DFT results

vanadium monohydride (VH) [#225] (cell parameters taken from CoH) was studied in PBE, where its density of states within about 0.2 eV of the Fermi level equals 0.696 states/eV per atom and its mean Fermi velocity equals 3.597 10⁵ m/s.
Sr2SnPbO6 [P4/mmm] was studied in r2SCAN, where its volume equals 14.2 Å³/atom.
In6N3P2As [#156] was studied in TPSS (remark: doubtful: it includes the strain energy of another functional's geometry), where its energy of formation equals 0.13 eV/atom.
Within PBEsol, La4Zr3O12 [R-3] (+1% biaxial strain in the (0001) plane) is found to have a mean electron mass of 1.68 m_e.